DFT results

When SrAu$_2$ (P6/mmm) (-1% biaxial strain in the (0001) plane) is calculated with r²SCAN, the density of states within about 0.2 eV of the Fermi level is 0.311 states/eV per atom, the mean Fermi velocity is 8.350 10⁵ m/s, the energy relative to the unstrained cell is 2.747 meV/atom and the mean in-plane stress, positive in tension is -1.649 GPa. We ran rev-vdW-DF2 on Mn$_2$CoNiGe$_2$ (P-6m2) (-1.5% biaxial strain in the (0001) plane, other dimensions held) and found that its density of states within about 0.2 eV of the Fermi level is 0.785 states/eV per atom, its spin polarisation near the Fermi level is -19.60 %, its largest spin moment on one atom is 2.490 μB, its energy relative to the unstrained cell is 8.500 meV/atom and its mean in-plane stress, positive in tension is -7.225 GPa. When TaWS$_2$Se$_2$ (P3m1) (-0.75% biaxial strain in the (0001) plane) is calculated with r²SCAN (remark: doubtful: the average over energy may be far from the value at the Fermi level itself, and can even change the other way), the density of states within about 0.2 eV of the Fermi level is 0.414 states/eV per atom. We ran PW91 on SnGe (P6$_3$mc) and found that its density of states within about 0.2 eV of the Fermi level is 0.043 states/eV per atom. When WMoS4 (P2/m) is calculated with r2SCAN+rVV10, the density of states within about 0.2 eV of the Fermi level is 0.327 states/eV per atom. When AgO2 (Cmcm) (on the lattice of CuO2) is calculated with PBE+D3(BJ), the density of states within about 0.2 eV of the Fermi level is 0.556 states/eV per atom. We ran r2SCAN+rVV10 on Sn$_2$S$_2$SeTe (P3m1) and found that its density of states within about 0.2 eV of the Fermi level is 0.190 states/eV per atom. When Ni$_3$Fe$_5$ (Cmm2) (at 12 GPa) is calculated with PBEsol (remark: doubtful), the density of states within about 0.2 eV of the Fermi level is 0.993 states/eV per atom.